First-principles data

Formula & Space group & Case & Theory & Remark & Result \\
\hline
Ca6Ge2O & P21/c & interstitial Cu & r²SCAN, against HSE06's band edges & - & donor level below the CBM 0.22 eV; acceptor ionisation energy (E$_A$ − E$_V$) 0.67 eV; depth of the defect's deepest level from the nearer band edge 0.22 eV \\
NiAs-type magnesium telluride & - & F atom occupying a Te lattice site & a hydrogen-like model (on r²SCAN+rVV10's band mass) & a hydrogen-like estimate & depth of the defect's deepest level from the nearer band edge 0.01 eV; F donor level below the conduction band minimum 0.01 eV \\
RbSr2BiO5 & Pnma & - & DFT (r2SCAN) & - & volume 17.7 Å³ per atom \\
Pb$_2$TiO$_4$ & Pnma & - & DFT (r2SCAN) & - & calculated electronic band gap 2.85 eV \\